First-principles data

- orthorhombic Cs2PdClF3 (Amm2, no. 38): r2SCAN shifted to the HSE06 gap long-wavelength index of refraction 1.60, high-frequency dielectric constant 2.55, real refractive index (589 nm) 1.62, birefringence in the long-wavelength limit 0.102, Δn at 589 nm 0.113, Abbe number 43
- orthorhombic KNa2AlP2 (Ibam, no. 72): r2SCAN+rVV10 shifted to the HSE06 gap long-wavelength index of refraction 2.44, high-frequency dielectric constant 5.96, real refractive index (589 nm) 2.81, birefringence in the long-wavelength limit 0.149, Δn at 589 nm 0.257, direct optical absorption onset E_onset at 1 μm⁻¹ 2.24 eV
- monoclinic Na6H5F (C2/m, no. 12): r2SCAN shifted to the HSE06 gap long-wavelength index of refraction 1.60, high-frequency dielectric constant 2.54, real refractive index (589 nm) 1.63, birefringence in the long-wavelength limit 0.001, Δn at 589 nm 0.001, Abbe number 22
- Na8CeO6 (R-3): r2SCAN shifted to the HSE06 gap long-wavelength index of refraction 1.71, high-frequency dielectric constant 2.94, real refractive index (589 nm) 1.75, birefringence in the long-wavelength limit 0.010, Δn at 589 nm 0.010, Abbe number 25